DFT results

1. AlIn₅Nb (P6̄2m, no. 189): r²SCAN heat of formation 0.0 eV/atom
2. brannerite-type V₂ZnO₆ (C2/m, no. 12): r2SCAN+U heat of formation -2.2 eV/atom
3. Ca2Cu5N3 (P21/m): r²SCAN heat of formation -0.3 eV/atom
4. Cr₂MnCoTe₆ (P3̄1m, no. 162): r²SCAN heat of formation -0.4 eV/atom
5. Nb₂ScZnN₅ (P3m1, no. 156): r²SCAN heat of formation -1.1 eV/atom
6. Ru₃Fe₆HfY₂B₆ (R3̄m, no. 166): r²SCAN heat of formation -0.3 eV/atom
7. MnAuNbS4 (P4/nmm): r2SCAN+rVV10 heat of formation -0.6 eV/atom
8. N₃H₁₂Cu₄F₁₁ (C2, no. 5): r2SCAN+U heat of formation -1.3 eV/atom